r2SCAN meta-GGA gives a self-trapped electron in ordered AgBSe$_{0.5}$S$_{1.5}$ (space group C2, No. 5) (remark: no self-trapped carrier was found) a polaron self-trapping energy of 0.00 eV.
r2SCAN meta-GGA gives a self-trapped electron in SrYF$_{5}$ (space group C2/c, No. 15) a polaron self-trapping energy of 1.15 eV, an energy level below the conduction band minimum of 2.73 eV, a distortion energy E$_{dist}$ of 1.58 eV and a barrier height for site-to-site hopping of 0.43 eV.
r2SCAN meta-GGA gives a self-trapped electron in BaSi(PO4)2 (space group C2/m) a polaron self-trapping energy of 0.07 eV, an energy level below the conduction band minimum of 0.87 eV and a distortion energy E$_{dist}$ of 0.80 eV.
r2SCAN meta-GGA gives a self-trapped electron in ordered Cd$_{0.2}$Zn$_{0.8}$Se$_{0.8}$S$_{0.2}$ (space group Imm2, No. 44) (remark: no self-trapped carrier was found) a polaron self-trapping energy of 0.00 eV.